Computed values

triclinic Y24Al7WO48 (P1, No. 1)
functional: r²SCAN
ΔHf: -3.66 eV atom⁻¹

Heusler ScPd2Sn (Fm-3m, No. 225), (110) face
functional: r²SCAN
work function φ: 4.00 eV

rhombohedral CrVO3 (R3c, No. 161)
functional: r2SCAN+U+rVV10
calculated min. direct gap: 1.54 eV

monoclinic TiTa6W5 (P2/m, No. 10)
functional: r²SCAN
surface energy for the energetically favored orientation and termination: 2.38 J/m^2
work function Φ for the most stable facet and termination: 4.58 eV

BiTa7O19 (P-6c2), interstitial Al
functional: the study of a defect (r2SCAN, against HSE06's band edges)
E_form (mid-gap Fermi level, growth conditions favoring the defect): -0.85 eV
formation energy of the interstitial with the Fermi level at midgap, referenced to the pure element: -5.28 eV

monoclinic Ti3Nb2Mo (P21/m, No. 11)
functional: r²SCAN
remark: +1.50 eV and +1.64 eV on other faces
E_ads(H) − E_ads(OH) (r²SCAN): 1.36 eV

AlTe (P63/mmc)
functional: HSE06+D3
average volume per atom: 29.5 Å3/atom

triclinic PdIn7Se20 (P1, No. 1)
functional: r2SCAN+rVV10
average volume per atom: 27.9 Å3/atom